Computed values

## bare W(110), ordered monolayer of the amine C4H11N (R-NH2 → RNH2*, R = butyl), 4.72 molecules per nm², 1 per cell
r²SCAN+rVV10 on rev-vdW-DF2 geometries results
remark: this kind of calculation missed its lab check; such changes were mostly too negative
work function shift relative to the uncoated surface: -3.13 eV

## bare wurtzite ZnO(10-10), ordered monolayer of the thiol C8H18S (R-SH → RS* + H*, R = octyl, H* on a surface anion), 2.98 molecules per nm², 1 per cell
rev-vdW-DF2 results
remark: this kind of calculation missed its lab check; such changes were mostly too negative
Φ_coated − Φ_uncoated (step in E_vac at zero band bending): -1.21 eV

## bare Cu(111) substrate, ordered monolayer of the phosphonic acid C6H2F5O3P (R-PO(OH)2 → RPO3H* + ½ H2, R = pentafluorophenyl), 3.64 molecules per nm², 2 per cell
optB88-vdW on rev-vdW-DF2 geometries results
remark: this kind of calculation missed its lab check; such changes were mostly too negative; noisy by about 0.05 eV
work function shift relative to the uncoated surface: 0.15 eV

## WO3(001) (monoclinic, clean surface), ordered monolayer of the alcohol C12H26O (R-OH → RO* + H*, R = dodecyl, H* on a surface anion), 1.84 molecules per nm², 1 per cell
r²SCAN+rVV10 on rev-vdW-DF2 geometries results
remark: this kind of calculation missed its lab check; such changes were mostly too negative; protons moved, so the layer isn't quite the equation's product
Φ_coated − Φ_uncoated (step in E_vac at zero band bending): -1.10 eV

## hydroxyl-covered (0001) plane of α-phase Al2O3 with 15.3 × 10¹⁴ bridging OH groups per cm², ordered monolayer of the aminosilane C14H16F17NSi (O-H* + R-SiMe2(NMe2) → O-SiMe2R* + HNMe2, R = 1H,1H,2H,2H-perfluorodecyl), 3.41 molecules per nm², 2 per cell
r²SCAN+rVV10 on rev-vdW-DF2 geometries results
remark: this kind of calculation missed its lab check; such changes were mostly too negative
Φ_coated − Φ_uncoated (step in E_vac at zero band bending): 2.41 eV

## clean TiO2 anatase (101), ordered monolayer of the thiol C8H18S (R-SH → RS* + H*, R = octyl, H* on a surface anion), 3.45 molecules per nm², 2 per cell
rev-vdW-DF2 results
remark: this kind of calculation missed its lab check; such changes were mostly too negative; protons moved, so the layer isn't quite the equation's product
Φ_coated − Φ_uncoated (step in E_vac at zero band bending): -1.54 eV

## bare Ru(0001), ordered monolayer of the thiol C12H23F3S (R-SH → RS* + ½ H2, R = 12,12,12-trifluorododecyl), 3.97 molecules per nm², 1 per cell
rev-vdW-DF2 results
remark: this kind of calculation missed its lab check; such changes were mostly too negative
work function shift relative to the uncoated surface: -0.88 eV

## bare Ta(110) substrate, ordered monolayer of the phosphonic acid C6H7O3P (R-PO(OH)2 → RPO3H* + ½ H2, R = phenyl), 5.21 molecules per nm², 2 per cell
rev-vdW-DF2 results
remark: this kind of calculation missed its lab check; such changes were mostly too negative; a proton has passed between the heads, so the equation gives their average form
work function shift relative to the uncoated surface: -2.89 eV

## bare Mo(110) substrate, ordered monolayer of the thiol C11H24S (R-SH → RS* + ½ H2, R = undecyl), 4.77 molecules per nm², 1 per cell
r²SCAN+rVV10 on rev-vdW-DF2 geometries results
remark: this kind of calculation missed its lab check; such changes were mostly too negative
work function shift relative to the uncoated surface: -2.21 eV

## ZrO2(-111) (monoclinic, clean surface), ordered monolayer of the sulfonic acid C18H38O3S (R-SO3H → RSO3* + H*, R = octadecyl, H* on a surface anion), 2.25 molecules per nm², 1 per cell
r²SCAN+rVV10 on rev-vdW-DF2 geometries results
remark: this kind of calculation missed its lab check; such changes were mostly too negative
Φ_coated − Φ_uncoated (step in E_vac at zero band bending): -1.03 eV

## bare Ag(111) substrate, ordered monolayer of the thiol C12H26S (R-SH → RS* + ½ H2, R = dodecyl), 5.56 molecules per nm², 2 per cell
r²SCAN+rVV10 on rev-vdW-DF2 geometries results
remark: this kind of calculation missed its lab check; without the metal adatoms that real thiolates bind; such changes were mostly too negative
work function shift relative to the uncoated surface: -0.85 eV

## hydroxylated α-cristobalite SiO2(101) with 4.9 OH/nm² as single silanols, ordered monolayer of the silanetriol C6H8O3Si (O-H* + R-Si(OH)3 → O-Si(OH)2R* + H2O, R = phenyl), 2.45 molecules per nm², 1 per cell
r²SCAN+rVV10 on rev-vdW-DF2 geometries results
remark: this kind of calculation missed its lab check; such changes were mostly too negative; the silanes aren't cross-linked
Φ_coated − Φ_uncoated (step in E_vac at zero band bending): 0.24 eV

## bare Au(111), ordered monolayer of the alkyne C20H38 (R-C≡CH → RCC* + ½ H2, R = octadecyl), 5.49 molecules per nm², 2 per cell
optB88-vdW on rev-vdW-DF2 geometries results
remark: this kind of calculation missed its lab check; such changes were mostly too negative; noisy by about 0.05 eV; without the herringbone reconstruction
work function shift relative to the uncoated surface: -2.17 eV

## bare Co(0001), ordered monolayer of the sulfonic acid C8H18O3S (R-SO3H → RSO3* + ½ H2, R = octyl), 3.81 molecules per nm², 1 per cell
rev-vdW-DF2 results
remark: this kind of calculation missed its lab check; such changes were mostly too negative
work function shift relative to the uncoated surface: -0.54 eV

## bare monoclinic HfO2(-111), ordered monolayer of the thiol C11H22S (R-SH → RS* + H*, R = undec-10-enyl, H* on a surface anion), 4.58 molecules per nm², 2 per cell
optB88-vdW on rev-vdW-DF2 geometries results
remark: this kind of calculation missed its lab check; such changes were mostly too negative; protons moved, so the layer isn't quite the equation's product
Φ_coated − Φ_uncoated (step in E_vac at zero band bending): -0.47 eV

## bare TiN(100), ordered monolayer of the thiol C11H24S (R-SH → RS* + ½ H2, R = undecyl), 3.74 molecules per nm², 1 per cell
rev-vdW-DF2 results
remark: this kind of calculation missed its lab check; such changes were mostly too negative
work function shift relative to the uncoated surface: 0.90 eV

## Si(111), with one H on each top Si atom, ordered monolayer of the alkyne C10H18 (Si-H* + R-C≡CH → Si-CH=CHR*, R = octyl), 3.91 molecules per nm², 2 per cell
rev-vdW-DF2 results
remark: this kind of calculation missed its lab check; such changes were mostly too negative
Φ_coated − Φ_uncoated (step in E_vac at zero band bending): -0.97 eV